First-principles data

La3Sb [Pm-3m] by r2SCAN+SOC (remark: doubtful: it includes the strain energy of another functional's geometry) → heat of formation -0.73 eV/atom
Nb6Ni7 μ phase by hybrid DFT (HSE06) → D(E) averaged from about 0.4 eV below to about 0.4 eV above EF 0.823 states/eV per atom
Fe2Pt3Ni4 [C2/m] by DFT (r2SCAN) → magnetic moment per atom 1.17 Bohr magnetons per atom
Mn3Rh2Pt [P-3m1] by DFT-PBEsol → D(E) averaged from about 0.4 eV below to about 0.4 eV above EF 0.637 states/eV per atom, spin polarization around the Fermi energy 53.27 %, Voigt–Reuss–Hill shear modulus 89.27 GPa, E_Hill 233.2 GPa, elastic tensor component C11 332.9 GPa, elastic tensor component C12 143.1 GPa
ZnGaBi [F-43m], neutral Zn vacancy, 24-atom cell by hybrid DFT (HSE06) → calculated occupied-unoccupied gap 0.000 eV
A15 triniobium germanide by LAK → D(E) averaged from about 0.4 eV below to about 0.4 eV above EF 1.064 states/eV per atom
AuO(1 1 0) [I4_1/a], 12.0 Å thick film by DFT-PBEsol → E_surf 0.63 J m⁻²
MgRh2Si [P4/mmm] by hybrid DFT (HSE06) → D(E) averaged from about 0.4 eV below to about 0.4 eV above EF 0.269 states/eV per atom